Computed values

Crystal & System & Method & Remark & Result \\
\hline
low-density non-crystalline InGaZnO4 (mass density 4.75 g/cm³) & O atom (bonded to 1 In, 1 Ga and 2 Zn; 3.79 Å from the defect) at interstitial H (charge +1; as a hydroxyl; nearest metals In at 2.6 Å, In at 2.6 Å, In at 3.0 Å, Ga at 3.0 Å and Zn at 3.3 Å) & LAK on r2SCAN geometries & such values missed their lab check; a learned potential made the glass & quadrupole coupling C_Q of ¹⁷O 2.91 MHz \\
a-InGaO (In:Ga = 1:1) & O atom (bonded to 1 In and 2 Ga; 2.90 Å from the defect) at an O vacancy (charge +2; the missing O was bonded to 2 In and 1 Ga; nearest metals In at 2.1 Å, Ga at 2.5 Å, In at 2.6 Å, In at 3.2 Å and In at 3.3 Å) & r2SCAN & such values missed their lab check; a learned potential made the glass; includes a lasting rearrangement of the glass & quadrupole coupling C_Q of ¹⁷O 5.49 MHz; field-gradient asymmetry η 0.39 \\
non-crystalline In–Ga–Zn oxide with [In]:[Ga]:[Zn] = 2:1:1 & O atom (bonded to 3 In and 1 Ga at 1.92 to 2.32 Å), defect-free, quenched sample 2 & HSE06 on r2SCAN geometries & such values missed their lab check; a learned potential made the glass & quadrupole coupling C_Q of ¹⁷O -2.46 MHz \\
a-InGaO (In:Ga = 2:1) & O atom (bonded to 2 In and 1 Ga at 1.93 to 2.13 Å), defect-free, quenched sample 1 & LAK on r2SCAN geometries & such values missed their lab check; a learned potential made the glass & quadrupole coupling C_Q of ¹⁷O 5.09 MHz \\
non-crystalline In–Ga–Zn oxide with [In]:[Ga]:[Zn] = 2:2:1 & O atom (bonded to 2 In and 1 Ga at 1.82 to 2.11 Å), defect-free, quenched sample 3 & r2SCAN with semicore states & such values missed their lab check; a learned potential made the glass & quadrupole coupling C_Q of ¹⁷O 5.10 MHz \\
amorphous In-Ga-Zn oxide (In:Ga:Zn = 1:2:1) & O atom (bonded to 1 In, 2 Ga and 1 Zn; 2.48 Å from the defect) at an O vacancy holding one H (charge +1; as H on metal; the missing O was bonded to 1 Ga and 3 Zn; nearest metals Zn at 1.7 Å, Zn at 1.9 Å, Zn at 2.1 Å, Ga at 2.7 Å and In at 3.5 Å) & HSE06 on r2SCAN geometries & such values missed their lab check; a learned potential made the glass; the sign means little, as η is near 1 & quadrupole coupling C_Q of ¹⁷O -2.47 MHz \\
a-InGaO (In:Ga = 1:5) & O atom (bonded to 3 Ga; 2.35 Å from the defect) at an O vacancy holding one H (charge +1; as H on metal; the missing O was bonded to 3 Ga; nearest metals Ga at 2.0 Å, Ga at 2.2 Å, Ga at 2.7 Å, Ga at 3.0 Å and Ga at 3.3 Å) & r2SCAN & such values missed their lab check; a learned potential made the glass; includes a lasting rearrangement of the glass & quadrupole coupling C_Q of ¹⁷O 7.08 MHz; field-gradient asymmetry η 0.23 \\
a-InZnO (In:Zn = 1:3) & O atom (bonded to 2 In and 2 Zn; 3.98 Å from the defect) at an O vacancy (charge +2; the missing O was bonded to 4 In; nearest metals In at 2.2 Å, In at 2.5 Å, In at 2.6 Å, In at 2.6 Å and Zn at 2.9 Å) & r2SCAN & such values missed their lab check; a learned potential made the glass & quadrupole coupling C_Q of ¹⁷O 3.04 MHz; field-gradient asymmetry η 0.69 \\
non-crystalline In–Ga–Zn oxide with [In]:[Ga]:[Zn] = 3:1:2 & O atom (bonded to 2 In and 1 Ga at 1.84 to 2.21 Å), defect-free, quenched sample 2 & r2SCAN & such values missed their lab check; a learned potential made the glass; the sign means little, as η is near 1 & quadrupole coupling C_Q of ¹⁷O -3.60 MHz; field-gradient asymmetry η 0.91 \\
a-InZnO (In:Zn = 1:5) & O atom (bonded to 2 In and 3 Zn at 1.99 to 2.60 Å), defect-free, quenched sample 1 & r2SCAN & such values missed their lab check; a learned potential made the glass; the sign means little, as η is near 1 & quadrupole coupling C_Q of ¹⁷O -2.86 MHz; field-gradient asymmetry η 0.90 \\
non-crystalline In–Ga–Zn oxide with [In]:[Ga]:[Zn] = 1:1:4 & O atom (bonded to 3 Zn; to 1 In and 3 Zn without the defect; 2.39 Å from the defect) at interstitial H (charge -1; as a hydroxyl; nearest metals In at 2.4 Å, Zn at 2.5 Å, In at 2.6 Å, Zn at 2.6 Å and Ga at 3.5 Å) & r2SCAN & such values missed their lab check; a learned potential made the glass; it may ionize in a larger cell; metals trap two of the electrons, and in HSE06 such forms are almost never as stable as charge +1; the sign means little, as η is near 1 & quadrupole coupling C_Q of ¹⁷O 2.29 MHz; field-gradient asymmetry η 0.93 \\
amorphous form of Ga2O3 & O atom (bonded to 4 Ga; 2.64 Å from the defect) at an O vacancy holding one H (charge +1; as H on metal; the missing O was bonded to 3 Ga; nearest metals Ga at 1.9 Å, Ga at 2.2 Å, Ga at 2.3 Å, Ga at 3.3 Å and Ga at 3.7 Å) & LAK on r2SCAN geometries & such values missed their lab check; a learned potential made the glass & quadrupole coupling C_Q of ¹⁷O -3.17 MHz \\
non-crystalline In–Ga–Zn oxide with [In]:[Ga]:[Zn] = 1:4:1 & O atom (bonded to 2 In and 2 Ga; 2.56 Å from the defect) at an O vacancy holding one H (charge +1; as H on metal; the missing O was bonded to 1 In and 2 Ga; nearest metals Ga at 1.9 Å, In at 2.5 Å, Ga at 2.9 Å, Ga at 2.9 Å and Ga at 3.3 Å) & r2SCAN & such values missed their lab check; a learned potential made the glass; the sign means little, as η is near 1 & quadrupole coupling C_Q of ¹⁷O -2.85 MHz; field-gradient asymmetry η 0.93 \\
non-crystalline In–Ga–Zn oxide with [In]:[Ga]:[Zn] = 1:1:2 & O atom (bonded to 2 In, 1 Ga and 1 Zn; 3.78 Å from the defect) at interstitial H (charge -1; as H on metal; nearest metals Zn at 1.8 Å, In at 1.9 Å, Zn at 2.9 Å, Ga at 3.0 Å and Zn at 3.2 Å) & r2SCAN & such values missed their lab check; a learned potential made the glass; usually not the lowest form at this charge; the sign means little, as η is near 1 & quadrupole coupling C_Q of ¹⁷O -3.48 MHz; field-gradient asymmetry η 0.98 \\
non-crystalline In–Ga–Zn oxide with [In]:[Ga]:[Zn] = 5:1:3 & O atom (bonded to 4 In at 2.15 to 2.39 Å), defect-free, quenched sample 4 & r2SCAN with semicore states & such values missed their lab check; a learned potential made the glass; the sign means little, as η is near 1 & quadrupole coupling C_Q of ¹⁷O -2.58 MHz \\
non-crystalline In–Ga–Zn oxide with [In]:[Ga]:[Zn] = 3:2:1 & O atom (neighbours Ga at 1.87 Å (which has 4 O), Ga at 1.92 Å (4 O), Ga at 1.92 Å (4 O); 2.65 Å from the defect) at an O vacancy holding one H (charge +1; as H on metal; the missing O was bonded to 2 In and 2 Ga; nearest metals Ga at 2.1 Å, In at 2.2 Å, In at 2.2 Å, Ga at 2.4 Å and In at 3.5 Å) & LAK on r2SCAN geometries & such values missed their lab check; a learned potential made the glass & quadrupole coupling C_Q of ¹⁷O 4.60 MHz; field-gradient asymmetry η 0.10 \\
amorphous In-Ga-Zn oxide (In:Ga:Zn = 5:1:6) & O atom (bonded to 1 In and 3 Zn; 3.40 Å from the defect) at an O vacancy holding one H (charge -1; as H on metal; the missing O was bonded to 1 In, 1 Ga and 2 Zn; nearest metals Zn at 1.9 Å, Ga at 1.9 Å, In at 2.2 Å, Zn at 2.3 Å and Zn at 3.4 Å) & HSE06 on r2SCAN geometries & such values missed their lab check; a learned potential made the glass; it may ionize in a larger cell; metals trap two of the electrons, and in HSE06 such forms are almost never as stable as charge +1 & quadrupole coupling C_Q of ¹⁷O -5.33 MHz \\
non-crystalline In–Ga–Zn oxide with [In]:[Ga]:[Zn] = 2:1:2 & O atom (bonded to 2 In and 1 Zn; to 2 In and 2 Zn without the defect; 3.62 Å from the defect) at an O vacancy holding two H (charge +2; as one H on metal and a hydroxyl; the missing O was bonded to 1 In, 1 Ga and 2 Zn; nearest metals Zn at 1.8 Å, Zn at 2.0 Å, Ga at 2.2 Å, In at 2.9 Å and Zn at 3.3 Å) & LAK on r2SCAN geometries & such values missed their lab check; a learned potential made the glass & quadrupole coupling C_Q of ¹⁷O 4.42 MHz \\
a-InZnO (In:Zn = 1:1) & O atom (bonded to 1 In and 3 Zn at 1.92 to 2.09 Å), defect-free, quenched sample 3 & HSE06 on r2SCAN geometries & such values missed their lab check; a learned potential made the glass & quadrupole coupling C_Q of ¹⁷O -2.15 MHz \\
non-crystalline In–Ga–Zn oxide with [In]:[Ga]:[Zn] = 4:2:3 & O atom (bonded to 3 In; 3.14 Å from the defect) at an O vacancy holding one H (charge -1; as H on metal; the missing O was bonded to 1 In, 1 Ga and 2 Zn; nearest metals Zn at 1.6 Å, In at 2.0 Å, In at 2.2 Å, Zn at 2.3 Å and Ga at 3.0 Å) & LAK on r2SCAN geometries & such values missed their lab check; a learned potential made the glass; it may ionize in a larger cell; metals trap two of the electrons, and in HSE06 such forms are almost never as stable as charge +1 & quadrupole coupling C_Q of ¹⁷O 5.30 MHz \\
non-crystalline In–Ga–Zn oxide with [In]:[Ga]:[Zn] = 10:1:1 & O atom (bonded to 3 In and 1 Zn; 3.56 Å from the defect) (the lower in coupling of 2 such) at an O vacancy (charge +2; the missing O was bonded to 3 In; nearest metals In at 2.4 Å, In at 2.6 Å, In at 2.9 Å, In at 2.9 Å and Zn at 3.2 Å) & HSE06 on r2SCAN geometries & such values missed their lab check; a learned potential made the glass & quadrupole coupling C_Q of ¹⁷O -1.71 MHz \\
non-crystalline In–Ga–Zn oxide with [In]:[Ga]:[Zn] = 2:3:1 & O atom (bonded to 2 Ga and 1 Zn at 1.89 to 1.97 Å), defect-free, quenched sample 2 & r2SCAN with semicore states & such values missed their lab check; a learned potential made the glass; the sign means little, as η is near 1 & quadrupole coupling C_Q of ¹⁷O -4.54 MHz \\
a-GaZnO (Ga:Zn = 2:1) & O atom (bonded to 2 Ga and 1 Zn at 1.81 to 2.03 Å), defect-free, quenched sample 1 & LAK on r2SCAN geometries & such values missed their lab check; a learned potential made the glass & quadrupole coupling C_Q of ¹⁷O 3.93 MHz \\
a-GaZnO (Ga:Zn = 1:5) & O atom (bonded to 1 Ga and 2 Zn; 3.72 Å from the defect) at interstitial H (charge -1; as H on metal; nearest metals Zn at 1.6 Å, Zn at 1.7 Å, Zn at 3.2 Å, Zn at 3.2 Å and Zn at 3.2 Å) & HSE06 on r2SCAN geometries & such values missed their lab check; a learned potential made the glass; usually not the lowest form at this charge; the sign means little, as η is near 1 & quadrupole coupling C_Q of ¹⁷O -4.94 MHz \\
amorphous form of In2O3 & O atom (bonded to 3 In; 2.69 Å from the defect) at an O vacancy holding one H (charge +1; as H on metal; the missing O was bonded to 4 In; nearest metals In at 2.0 Å, In at 2.5 Å, In at 2.6 Å, In at 3.0 Å and In at 3.7 Å) & r2SCAN & such values missed their lab check; a learned potential made the glass & quadrupole coupling C_Q of ¹⁷O 6.42 MHz; field-gradient asymmetry η 0.62 \\
non-crystalline In–Ga–Zn oxide with [In]:[Ga]:[Zn] = 4:1:1 & O atom (bonded to 2 In, 1 Ga and 1 Zn; to 3 In and 1 Zn without the defect; 1.79 Å from the defect) at interstitial H (charge -1; as a hydroxyl; nearest metals In at 2.4 Å, Zn at 2.5 Å, In at 2.5 Å, In at 2.8 Å and In at 2.9 Å) & r2SCAN & such values missed their lab check; a learned potential made the glass; metals trap two of the electrons, and in HSE06 such forms are almost never as stable as charge +1; includes a lasting rearrangement of the glass & quadrupole coupling C_Q of ¹⁷O -1.46 MHz; field-gradient asymmetry η 0.49 \\